First-principles data

C4 Ta1 Ti1 V2 (space group P2/c, no. 13), substitutional chromium impurity at the vanadium site (site 2 of 2), 12.5% Cr doping by r2SCAN meta-GGA → density of states within about 0.4 eV of the Fermi level 0.390 states/eV per atom, spin polarisation near the Fermi level 0.52 %, net spin moment of the cell 2.483 μB, largest spin moment on one atom 1.915 μB
Al4 Ba1 (space group I4/mmm, no. 139), ε_biaxial = +1.5%, strain plane (001) by LAK → density of states within about 0.4 eV of the Fermi level 0.236 states/eV per atom
Co1 Ga5 Y1 (space group P4/mmm, no. 123), neutral vacancy on the yttrium sublattice, 28-site supercell by r2SCAN meta-GGA → density of states within about 0.4 eV of the Fermi level 0.347 states/eV per atom
Cs2TeSeO8 (space group I-4m2) by r2SCAN meta-GGA → density of states within about 0.4 eV of the Fermi level 0.821 states/eV per atom
RhCo (space group P-6m2), Ni substituting for Co, 1 in 18 by DFT (PBEsol) → density of states within about 0.4 eV of the Fermi level 1.232 states/eV per atom, spin polarisation near the Fermi level -8.17 %, net spin moment of the cell 41.72 μB, largest spin moment on one atom 1.905 μB
Pt3SSe5 (space group P3m1), Cl substituting for Se (site 4 of 5), 20% Cl by PBE+D3(BJ) → density of states within about 0.4 eV of the Fermi level 0.440 states/eV per atom
La3Rh3Sn2Sb (space group Amm2) by DFT (PBEsol) → density of states within about 0.4 eV of the Fermi level 0.476 states/eV per atom, energy of mixing from LaRhSn and LaRhSb in the P-62m structure -17.79 meV/atom
C1 Si3 (space group P3m1, no. 156) by DFT-LDA → density of states within about 0.4 eV of the Fermi level 0.230 states/eV per atom
ordered Sn₀.₅Si₁.₅GeC (space group P3m1, no. 156), neutral vacancy on the germanium sublattice (3-fold site), 32-site supercell by GFN1-xTB (tight binding) → density of states within about 0.4 eV of the Fermi level 0.189 states/eV per atom
ordered TaW₀.₅Mo₀.₅Si₄ (space group Cmm2, no. 35), substitutional niobium impurity at the tantalum site (site 1 of 2), 25% Nb doping by optB88-vdW → density of states within about 0.4 eV of the Fermi level 0.254 states/eV per atom
Ga1 Ge2 Sb1 Te5 (space group P3m1, no. 156) by r2SCAN+rVV10 → density of states within about 0.4 eV of the Fermi level 0.329 states/eV per atom
1T-titanium diselenide by r2SCAN+D3(BJ) → density of states within about 0.4 eV of the Fermi level 0.237 states/eV per atom
Mg6CuSb (space group Amm2), In substituting for Mg (next to 10 Mg and 2 Sb), 8.33% In by DFT-LDA → density of states within about 0.4 eV of the Fermi level 0.356 states/eV per atom
Al1 Cu3 (space group P2₁/m, no. 11), substitutional zinc impurity at the aluminum site, 12.5% Zn doping by r2SCAN+D4 → density of states within about 0.4 eV of the Fermi level 0.269 states/eV per atom
zirconium ditelluride (ZrTe₂) (space group P3̄m1, no. 164), neutral vacancy on the zirconium sublattice, 27-site supercell by DFT (PBEsol) → density of states within about 0.4 eV of the Fermi level 0.362 states/eV per atom
HfTaS2Se2 (space group Pm), neutral S vacancy (next to 1 Hf and 2 Ta), 24-atom cell by DFT (PBE) → density of states within about 0.4 eV of the Fermi level 0.328 states/eV per atom